gaseous Co(CO)(NO)(CNMe), name: carbonyl(methyl isocyanide)(nitrosyl)cobalt
functional: CCSD(T)//ωB97X-D3(BJ)
remark: not checked against measurements
adiabatic ionization energy: 6.69 eV
vertical electron affinity: 0.38 eV
adiabatic electron affinity: 1.24 eV
anion vertical detachment energy: 2.05 eV

gaseous Cr(CO)4(SMe2), name: tetracarbonyl(dimethyl sulfide)chromium
functional: ωB97M-V//ωB97X-D3(BJ)
remark: not checked against measurements; far from the other functionals; the double hybrid and the other functionals disagree; a ground state's spin is unsure
adiabatic ionization energy: 6.63 eV

gaseous GaMe2(nBu), name: butyldimethylgallium
functional: CCSD(T)//ωB97X-D3(BJ)
remark: not checked against measurements
adiabatic ionization energy: 8.09 eV

gaseous GaCl(NiPr2), name: chloro(diisopropylamido)gallium
functional: ωB97M-V//ωB97X-D3(BJ)
remark: not checked against measurements
adiabatic ionization energy: 6.47 eV

gaseous Nb(OH)(OiPr)2, name: hydroxodiisopropoxoniobium
functional: ωB97M-V//ωB97X-D3(BJ)
remark: not checked against measurements; a ground state's spin is unsure
adiabatic ionization energy: 5.74 eV